DFT results

PrSbTe(100) surface in P4/nmm, tetragonal, d_slab = 4.3 Å
functional: PBEsol
surface energy γ: 0.65 J m⁻²

ZnP2O6 in C2/c, (001) surface, 7.1 Å film
functional: PW91
remark: doubtful: it includes the strain energy of another functional's geometry
surface energy γ: 1.23 J m⁻²

3C-gallium phosphide(110) surface, d_slab = 11.6 Å
functional: PBE+D3(BJ)
remark: doubtful: it includes the strain energy of another functional's geometry
surface energy γ: 1.07 J m⁻²
measured: surface energy 1.9 J/m² (zinc-blende, (110) face)

magnesium cadmium zinc oxide (MgCdZnO3) in Cm, monoclinic, (010) surface plane, d_slab = 8.3 Å
functional: MACE-MPA-0 (machine-learned potential)
surface energy γ: 0.93 J m⁻²

yttrium scandium aluminum nitride (YScAlN3) in P3m1, trigonal, (11-20) surface plane, d_slab = 4.7 Å
functional: PBEsol
remark: doubtful: it includes the strain energy of another functional's geometry
surface energy γ: 2.59 J m⁻²

titanium palladium silicide (TiPdSi2) in Pmn21, orthorhombic, (100) surface plane, d_slab = 5.9 Å
functional: PET-OMAD-S (machine-learned potential)
surface energy γ: 1.39 J m⁻²

In3Al2P5 in R3m, (11-20) surface, 6.1 Å film
functional: PET-MAD-S 1.6 (machine-learned potential)
surface energy γ: 0.84 J m⁻²

defect stannite zinc indium selenide(101) surface, d_slab = 10.2 Å
functional: PBEsol
surface energy γ: 0.51 J m⁻²

Ir2Co3 intermetallic in Immm, orthorhombic, (001) surface plane, d_slab = 6.5 Å
functional: PBE
surface energy γ: 2.69 J m⁻²

cuprous oxide(111) surface in Pn-3m, cubic, d_slab = 9.8 Å
functional: PBE+U
remark: doubtful: it includes the strain energy of another functional's geometry
surface energy γ: 0.68 J m⁻²

Co3Pd2 intermetallic in C2/m, monoclinic, (001) surface plane, d_slab = 8.2 Å
functional: PBEsol
surface energy γ: 2.30 J m⁻²

stishovite (silica) in P42/mnm, tetragonal, (110) surface plane, d_slab = 8.9 Å
functional: PET-OMat-S (machine-learned potential)
surface energy γ: 1.18 J m⁻²
measured: SiO2 (amorphous): mean surface energy 0.26 J/m² (296 K, total surface energy, anhydrous, heat of solution)

ordered W0.5Mo0.5N(11-20) surface in P-6m2, hexagonal, d_slab = 4.3 Å
functional: r2SCAN+rVV10
remark: doubtful: it includes the strain energy of another functional's geometry
surface energy γ: 2.52 J m⁻²

ordered Mg0.8Zn0.2O(001) surface in Immm, orthorhombic, d_slab = 22.4 Å
functional: rigid-ion Morse (force field)
surface energy γ: 2.04 J m⁻²

AgCu2 intermetallic in P-3m1, trigonal, (10-10) surface plane, d_slab = 4.7 Å
functional: PET-OMat-S (machine-learned potential)
surface energy γ: 1.15 J m⁻²

CuZn2As2O8(001) surface in P-1, triclinic, d_slab = 6.3 Å
functional: r2SCAN+D3(BJ)
remark: doubtful: it includes the strain energy of another functional's geometry
surface energy γ: 0.50 J m⁻²

Cu3Au-type PtNi3(111) surface, d_slab = 10.6 Å
functional: r2SCAN
remark: doubtful: it includes the strain energy of another functional's geometry
surface energy γ: 1.85 J m⁻²

hafnium tungsten nitride (HfWN2) in P-3m1, trigonal, (10-10) surface plane, d_slab = 5.0 Å
functional: PBE
remark: doubtful: it includes the strain energy of another functional's geometry
surface energy γ: 0.57 J m⁻²

B2 FeCo in Pm-3m, (110) surface, 7.9 Å film
functional: PBEsol
surface energy γ: 2.67 J m⁻²

C14 Laves phase CaLi2(10-10) surface in P63/mmc, hexagonal, d_slab = 15.9 Å
functional: r2SCAN
surface energy γ: 0.54 J m⁻²

L12 Fe3Ni(111) surface, d_slab = 8.0 Å
functional: PBEsol
surface energy γ: 2.56 J m⁻²

MgIn intermetallic in P4/mmm, tetragonal, (110) surface plane, d_slab = 6.9 Å
functional: PW91
remark: doubtful: it includes the strain energy of another functional's geometry
surface energy γ: 0.56 J m⁻²

sodium aluminum germanide (NaAlGe) in P4/nmm, tetragonal, (100) surface plane, d_slab = 4.2 Å
functional: PBEsol
remark: doubtful: it includes the strain energy of another functional's geometry
surface energy γ: 0.63 J m⁻²

alpha-HGaO2(010) surface in Pnma, orthorhombic, d_slab = 4.5 Å
functional: MACE-MPA-0 (machine-learned potential)
surface energy γ: 1.00 J m⁻²